DFT results

formula & symmetry & case & theory & volume [Å³/atom] \\
\hline
monoclinic Nb2PtS6 & C2/m & under 3 GPa pressure & GFN1-xTB (tight binding) & 15.2 \\
monoclinic CuPdRh6 & C2/m & under biaxial strain of -0.75% in the (001) plane & GGA-PBEsol & 13.3 \\
Sr2RhNiSi2 & P-4m2 & - & r²SCAN & 24.0 \\
hexagonal Ga2PbPt2 & P63/mmc & - & HSE & 19.3 \\
orthorhombic N3OTaY2 & Immm & - & vdW-DF3-opt1 & 13.5 \\
orthorhombic Al2NP & Pmma & - & r2SCAN+D3(BJ) & 14.1 \\
Ag3AsO3 & R3c & - & GGA-PBEsol & 13.8 \\
trigonal AlB2N2P & P3m1 & - & r2SCAN-L & 9.4 \\
monoclinic CdInLiSeTe2 & Cm & - & GGA-PBEsol & 30.5 \\
Cs2WI6 & Fm-3m & - & MS-B86bl & 50.4 \\
hexagonal HHoS & P-6m2 & - & r²SCAN & 14.9 \\
monoclinic Al2HfTi2Zn2 & C2/m & under biaxial strain of +1.5% in the (001) plane & PET-MAD-S 1.6 (machine-learned potential) & 16.5 \\
Ir4MgZnTi2 & I4/mmm & - & GGA-PBEsol & 14.2 \\
orthorhombic Al2CuIr2MnZr2 & Fmm2 & - & PET-OMat-S (machine-learned potential) & 15.4 \\
MgTa4InC2 & P-6m2 & - & r²SCAN & 15.6 \\
monoclinic Al2SSe2 & Cc & -0.5% [001] uniaxial strain & r²SCAN & 24.2 \\
orthorhombic Nb7W5 & Cmmm & - & r²SCAN & 17.0 \\
rhombohedral La2O6PbZr & R32 & - & SevenNet-0 (machine-learned potential) & 17.5 \\
tetragonal CoNi & P4/nmm & - & GGA-PBEsol & 10.4 \\
monoclinic GeSn2Te3 & C2/c & - & r²SCAN & 30.4 \\
tetragonal Cu3Zr5 & P4/mmm & - & GGA-PBEsol & 18.2 \\
TiCdMg2 & P4/mmm & - & HSE12+SOC & 19.6 \\
monoclinic BiInO2Sr2Te3 & Cm & - & r²SCAN & 28.2 \\
orthorhombic MoRuTa6W4 & Imm2 & - & r2SCAN+rVV10 & 16.4 \\